Calculated properties

[ωB97M-V/SMD//B3LYP-D4 with no outer waters] [WO2(C4H3O5)(OH)]²⁻ dissolved in water, distorted octahedral, singlet, ligand bound by 1 alcohol O and 2 carboxyl O; ligand, in any protonation state: L-malate: Wiberg bond order from W to the ligand's alcohol O = 0.71, W–ligand Wiberg bond order (carboxyl O donor) = 0.28, lowest tungsten–oxido Wiberg bond order = 1.56, highest W–oxo Wiberg bond order = 1.59, Wiberg bond index (WBI) between W and the hydroxo ligand = 0.76